DFT results

* SiH2 adsorbed on amorphous SiO2 with 4.1 OH per nm², coverage 0.69 per nm², reacted: its Si on 1 O and 1 Si, inserted into a surface bond, and in the surface 1 Si-O bond opened: rev-vdW-DF2//r2SCAN+rVV10 (remark: the same calculation in r2SCAN+rVV10 missed its lab check; one small patch, and a learned potential made the glass; the surface is metastable, as it has a lower form; other products may be lower) ΔE_ads, reactive, from the gas phase (exothermic < 0) -2.93 eV
* acetylacetone (enol) adsorbed on bare monoclinic HfO2(-111), coverage 0.76 per nm², reacted: split into C5H7O2 (on Hf) and H (on O), 1 O-H bond opened: rev-vdW-DF2//r2SCAN+rVV10 (remark: other products may be lower) ΔE_ads, reactive, from the gas phase (exothermic < 0) -2.43 eV
* SiF2 on the 2×1 reconstructed Si(100) surface terminated by one Cl per dimer atom, coverage 0.85 per nm², reacted: SiF2Cl (with Cl from the surface, on Si): r2SCAN+rVV10 (remark: not checked against measurements; other products may be lower) ΔE_ads, reactive, from the gas phase (exothermic < 0) -1.95 eV